Computed values

formula; symmetry; case; theory; remark; result
a free-standing (011) film of 8 cation layers cut from monoclinic (P21/c) HfO2; -; with 1 NH3 taken up on each face per 37 Å² cell; r2SCAN on r2SCAN+rVV10 geometries; not checked against measurements; "surface energy (mean of both faces, relative to the crystal and free NH3 at 0 K) 0.97 J/m2; energy relative to the bulk monoclinic (P21/c) phase and free NH3 at 0 K 283.5 meV per cation; energy change from the bare film (per NH3 taken up, negative if favorable) -1.808 eV"
non-crystalline In–Ga–Zn oxide with [In]:[Ga]:[Zn] = 5:1:6; -; "O atom (bonded to 1 In and 3 Zn; 3.46 Å from the defect) at an O vacancy holding two H (charge 0; as two H on metals; the missing O was bonded to 2 In and 1 Ga; nearest metals Ga at 1.8 Å, In at 2.1 Å, Zn at 3.0 Å, In at 3.2 Å and Zn at 3.4 Å)"; r2SCAN meta-GGA; "such values missed their lab check; a learned potential made the glass; includes a lasting rearrangement of the glass"; "quadrupole coupling C_Q of ¹⁷O 1.88 MHz; field-gradient asymmetry η 0.89"
wurtzite ZnO; P63mc; Si on Zn's site next to a vacancy of Zn, in its lowest form at each charge; r2SCAN meta-GGA; not checked against measurements; "relaxation volume (charge 0) -3.5 Å³; slope of the formation energy with tensile biaxial strain in the (001) plane (charge 0) 7 meV/%; slope of the formation energy with tensile strain under uniaxial stress along [100] (charge 0, minimum over orientations) -14 meV/%; slope of the formation energy with tensile strain under uniaxial stress along [100] (charge 0, maximum over orientations) 16 meV/%"
dissociation step SiH2CH3(a) → CH3(a) + SiH2(a) on the Si-terminated C49-TiSi2(021) slab (bulk cell with a < c < b); -; -; rev-vdW-DF2; not checked against measurements; reaction energy (each species adsorbed separately) -0.01 eV
gas-phase reaction GeH3(NCO) → GeH2 + HNCO; -; -; transition-state theory on r2SCAN-D4//PBE0-D3(BJ); not checked against measurements; "log10 of the high-pressure rate constant in s⁻¹ (200 °C) -11.9; log10 of the high-pressure rate constant in s⁻¹ (300 °C) -7.4; log10 of the high-pressure rate constant in s⁻¹ (400 °C) -4.3"
gas-phase reaction Hf(NH2)2(NMe2)2 → Hf(NH2)2(NMe2) + NMe2; -; -; CCSD(T)//PBE0-D3(BJ); not checked against measurements; bond dissociation enthalpy at 298 K 393.2 kJ/mol
gas-phase reaction AlHMe2 → AlMe + CH4; -; -; transition-state theory on ωB97M-V//PBE0-D3(BJ); not checked against measurements; "log10 of the high-pressure rate constant in s⁻¹ (200 °C) -21.6; log10 of the high-pressure rate constant in s⁻¹ (300 °C) -15.4; log10 of the high-pressure rate constant in s⁻¹ (400 °C) -11.1"
lone Ru adatom on the Pt-alloyed Ta(110) surface, with Pt in 25% of top-layer sites; -; -; transition-state theory on r2SCAN+rVV10; "not checked against measurements; the added element's arrangement is assumed"; "rate per path of hopping in the easiest direction (25 °C) 2.6e-07 s⁻¹; rate per path of hopping in the easiest direction (100 °C) 0.0017 s⁻¹; rate per path of hopping in the easiest direction (250 °C) 37 s⁻¹; rate per path of hopping in the easiest direction (400 °C) 9600 s⁻¹"
monoclinic (P21/c) ZrO2 with Al on 12.5% of the cation sites and Nb on 12.5% of the cation sites; -; stress-free, one quasi-random Zr24Al4Nb4O64 cell; HSE06 hybrid DFT; not checked against measurements; "shortest edge of the pseudocubic cell 5.076 Å; middle edge of the pseudocubic cell 5.086 Å; longest edge of the pseudocubic cell 5.319 Å"
TiAl3 (titanium trialuminide); I4/mmm; zirconium-for-titanium substitution (Zr_Ti); PBEsol on r2SCAN geometries; not checked against measurements; solution energy (against bulk Zr and bulk Ti) -0.12 eV
non-crystalline SiO2 with 1 mol of OH per 6 mol of Si (simulation cell Si36O75H6); -; reaction Si-O + H2 → Si-H + H-O of one molecule with one Si-O bond, single 1.63 Å bond picked for low TS energy, attacked Si 4-fold coordinated by O, leaving O 2-fold coordinated by Si, bond angle at that O 138°; rev-vdW-DF2 on r2SCAN+rVV10 geometries; "not checked against measurements; the glass is a bond-switching model"; energy of the molecule beside the bond before it reacts (relative to the free gas and the empty glass) -0.12 eV
transition state of the gas-phase protolysis SiH3N(CH3)2 + N2H4 → SiH2(N(CH3)2)(NHNH2) + H2; -; on the singlet surface; ωB97X-D3(BJ); -; "magnitude of the imaginary frequency 1412 cm-1; Si-H distance (additional bond between the two reactants) 1.95 Å; Si-H Mayer bond order (additional bond between the two reactants) 0.15; total Hirshfeld charge on the first reactant's atoms -0.14 e"
gaseous ZrF3(OH); -; name: trifluoro(hydroxo)zirconium; r2SCAN-D4//ωB97X-D3(BJ); not checked against measurements; "vertical ionization energy 12.39 eV; adiabatic ionization energy 11.64 eV; adiabatic electron affinity 0.26 eV; anion vertical detachment energy 1.44 eV"
hydroxylated rutile SnO2(110), with 4.7 terminal OH and 4.7 bridging OH per nm², after replacing 2.3 OH per nm² by F; -; reaction OH(surface) + HF(g) → F(surface) + H2O(g), 1.29 nm² surface cell; rev-vdW-DF2//r2SCAN+rVV10; "not checked against measurements; sensitive to the slab's thickness"; "mean reaction energy (from zero up to this coverage) -0.19 eV; mean reaction energy (from 0.8 per nm² up to this coverage) -0.19 eV"
non-crystalline In–Ga–Zn oxide with [In]:[Ga]:[Zn] = 2:3:1; -; Ga atom (bonded to 4 O at 1.80 to 1.95 Å), pristine, quenched model 1; HSE06 on r2SCAN geometries; "such values missed their lab check; a learned potential made the glass"; quadrupole coupling C_Q of ⁷¹Ga 21.1 MHz
surface-fluorinated β-Ga2O3(010), 11.6 F nm⁻²; -; ligand transfer F* + AlCl2(CH3) → Cl* + AlFCl(CH3), which hands Cl to a top Ga atom (originally bonded to 3 F and 2 O), 1.37 nm² surface cell; rev-vdW-DF2//r2SCAN+rVV10; "r2SCAN+rVV10 missed its lab check on barriers; a higher saddle may lie on the way; a lower path may exist; the surface is metastable, as it has a lower form"; "activation barrier (from the adsorbed state) 0.78 eV; transition-state energy (relative to the separated reactants) -1.46 eV; reverse barrier (from the adsorbed products) 0.70 eV; overall barrier (largest rise from any state to a later one, desorption included) 1.59 eV"